DFT results

r²SCAN+rVV10 gives a surface Rh atom (bonded to H and 9 Rh, and to S of the adsorbate; 0.1 Å above the adsorbate-free surface's top heavy atom) beside reacted BuSH (split into C4H9S (on Rh) and H (on Rh)) on clean Rh(111) (adsorbed at an areal density of 1.01/nm²) (remark: other products may be lower) a length of the Rh–H bond of 1.82 Å, a minimum Rh–Rh bond length of 2.70 Å, a largest bonded Rh–Rh distance of 2.77 Å and a length of the Rh-S bond to the adsorbed species of 2.23 Å.